First-principles data

We ran HSE06 on r2SCAN geometries on an O atom (bonded to 1 Ga and 2 Zn; 3.35 Å from the defect) at an O vacancy (charge +2; the missing O was bonded to 2 In and 1 Ga; nearest metals Ga at 2.1 Å, In at 2.4 Å, In at 2.8 Å, Ga at 3.5 Å and In at 3.8 Å) in a-InGaZnO4 (cooling rate 270 K/ps) (remark: such values missed their lab check; a learned potential made the glass; includes a lasting rearrangement of the glass; the sign means little, as η is near 1) and found that its ¹⁷O NMR quadrupolar coupling parameter C_Q is -5.45 MHz.